Fe5Co4Ni (P4/mmm); GGA-PBE; cell parameter a: 2.855 Å; c lattice constant: 14.12 Å; theoretical density: 8.275 g/cm³; nearest-neighbor distance averaged over all atoms: 2.460 Å
Ni5AuZn6 (Pmmm), uniaxial strain ε = -1% along [100]; GGA-PBEsol; cell parameter a: 3.349 Å; lattice constant b: 5.374 Å; c lattice constant: 8.065 Å; theoretical density: 10.10 g/cm³; nearest-neighbor distance averaged over all atoms: 2.503 Å; shortest Zn nearest-neighbour distance: 2.472 Å
TiSn3S7Se (P3m1); PBE+D3(BJ); cell parameter a: 3.615 Å; c lattice constant: 23.35 Å; theoretical density: 4.444 g/cm³; nearest-neighbor distance averaged over all atoms: 2.549 Å
A-type lanthana, uniaxial strain ε = +2% along [0001]; GGA-PBE; cell parameter a: 3.919 Å; c lattice constant: 6.306 Å; theoretical density: 6.451 g/cm³; nearest-neighbor distance averaged over all atoms: 2.440 Å; shortest La nearest-neighbour distance: 2.362 Å; maximum first-shell La–neighbour separation r_max: 2.752 Å [measured: unstrained La2O3 (D5_2 type, P-3m1): a = 3.94, c = 6.14 Å; unstrained La2O3 (P-3m1): density 6.51 g/cm³ (theoretical full density)]